When an adsorbed molybdenum cluster of 2 atoms on single-layer MoS$_{2}$ (lowest in energy among the heaped or upright isomers) is calculated with r2SCAN+rVV10, the shortest Mo-Mo bond length in the cluster is 2.03 Å, the shortest distance to a surface S atom is 2.62 Å, the Σq_Bader over the cluster atoms is 0.56 e, the μ$_{spin}$(cluster), Hirshfeld is 1.0 μ_B and the cluster adhesion energy referenced to the unrelaxed gas-phase cluster in its supported shape (positive means bound) is 1.32 eV.